First-principles data

ωB97X-D3(BJ) gives the gas-phase oxygen transfer IrCl(CO)2 + N2O → IrOCl(CO)2 + N2 (remark: a ground state's spin is unsure) a length of the newly formed Ir–O bond in the first product of 1.80 Å, a Mayer's bond order for the new iridium-oxygen bond in the first-listed product of 1.52 and a Hirshfeld atomic charge of iridium in product 1 of 0.14 e.

ωB97X-D3(BJ) predicts that the transition state of the gas-phase ligand exchange Ir(acac)(cod) + BCl3 → Ir(cod)Cl + BCl2OC(CH3)(CHC(CH3)(O)) (singlet path, step 1 of 2; acac: acetylacetonate, cod: 1,5-cyclooctadiene) has an Ir–O separation for the bond that undergoes scission in the reaction of 2.09 Å, an iridium-oxygen bond order from Mayer analysis for the bond that the reaction breaks of 0.69, a B–Cl separation for the bond that undergoes scission in the reaction of 1.76 Å, a boron-chlorine bond order from Mayer analysis for the bond that the reaction breaks of 1.24, an Ir–Cl distance (bond formed in the reaction) of 3.25 Å and a Mayer bond order (MBO) of the Ir–Cl bond created during the reaction of 0.07.